Within r2SCAN+rVV10, a freestanding (110)-oriented monoclinic Hf0.5Zr0.5O2 (P21/c) thin film with a thickness of 8 cation layers (planes occupied alternately by Hf and Zr, each termination modified by 1 × (2 N instead of 3 O) in a 38 Å² cell) (remark: not checked against measurements) is found to have a percent change in the distance between cation planes 7 and 8 with respect to the bulk (counting from the side with the higher vacuum level) of -4.9 %.